According to r²SCAN+rVV10, an adsorbed tungsten cluster of 4 atoms on graphene (most stable 3D or vertical isomer) has a minimum W–W distance within the cluster of 2.37 Å, a closest contact with a surface C atom of 2.30 Å, a cluster charge by Bader (QTAIM) partitioning of 1.47 e, a net Hirshfeld spin moment of the cluster of 1.8 Bohr magnetons and an adhesion energy relative to the free cluster frozen in its supported geometry (positive = bound) of 3.28 eV. According to HSE06 on r²SCAN geometries, an O atom (neighbours Ga at 1.91 Å (which has 4 O), Ga at 2.03 Å (5 O), In at 2.31 Å (6 O), In at 2.34 Å (5 O); 2.53 Å from the defect) at an O vacancy holding one H (charge +1; as H on metal; the missing O was bonded to 3 In and 1 Ga; nearest metals In at 2.0 Å, In at 2.1 Å, Ga at 2.1 Å, In at 2.7 Å and Ga at 3.7 Å) in amorphous indium gallium oxide with an atomic In:Ga ratio of 3:1 (remark: such values missed their lab check; a learned potential made the glass) has a C_Q (e²qQ/h) of ¹⁷O of 2.44 MHz and a η (EFG) of 0.55.